DFT results

With DFT (PBEsol), we obtain for Hf4VGa3 in I4/mcm, #140 a formation enthalpy of -0.42 eV atom⁻¹.
With r2SCAN meta-GGA, we obtain for K2Cu3Ge5O14 in P-1, #2 a formation enthalpy of -1.60 eV atom⁻¹.
With HSE06 hybrid DFT, we obtain for Nb2Co3Cu in Ama2 (remark: doubtful: it includes the strain energy of another functional's geometry) a formation enthalpy of -0.03 eV atom⁻¹.
Calculations on InSbNb2O8 in C2, #5 with WC (remark: doubtful: it includes the strain energy of another functional's geometry) yield a formation enthalpy of -2.15 eV atom⁻¹.
With HSE06 hybrid DFT, we obtain for Ta6VC7 in R-3m a formation enthalpy of -0.70 eV atom⁻¹.
With r2SCAN meta-GGA, we obtain for ScRh4 in I4/m a formation enthalpy of -0.45 eV atom⁻¹.
Calculations on LaZnPS in R-3m with DFT (PBEsol) yield a formation enthalpy of -1.19 eV atom⁻¹.
With DFT-LDA, we obtain for a sheet of BiTeSe4 in P-1 (1 layer) a formation enthalpy of 0.05 eV atom⁻¹.
With MACE-MPA-0 (machine-learned potential), we obtain for Ta6CrGa in Pm-3, #200 a formation enthalpy of -0.02 eV atom⁻¹.
Calculations on Pd3AuP8 in R-3, #148 with DFT (PBEsol) yield a formation enthalpy of -0.38 eV atom⁻¹.
With HSE06 hybrid DFT, we obtain for Sc5Bi4Se in I4/mmm, #139 (remark: doubtful: it includes the strain energy of another functional's geometry) a formation enthalpy of -1.02 eV atom⁻¹.
Calculations on Cd3HgMg2O6 in P1, #1 with revTPSS (remark: doubtful: it includes the strain energy of another functional's geometry) yield a formation enthalpy of -1.38 eV atom⁻¹.
With WC, we obtain for NaB6C in Amm2, #38 (remark: doubtful: it includes the strain energy of another functional's geometry) a formation enthalpy of -0.07 eV atom⁻¹.
Calculations on BaSrHfS4 in P2_1/m, #11 with HSE06 hybrid DFT yield a formation enthalpy of -2.02 eV atom⁻¹.
With r2SCAN meta-GGA, we obtain for TiTa in Cmmm a formation enthalpy of 0.09 eV atom⁻¹.
With DFT (PBEsol), we obtain for BaAu2SnSe4 in I222, #23 a formation enthalpy of -0.68 eV atom⁻¹.